Computed values

compound, symmetry, case, theory, remark, result
NiBa₂Te₃O₁₂, #166, (213̄1)-oriented surface, r²SCAN+U, perhaps lowered by a distortion, surface energy 0.90 J/m2
NiCo₂V₃Si₃, #38, -, DFT-r2SCAN, -, shear modulus 126 GPa; Young's modulus 310 GPa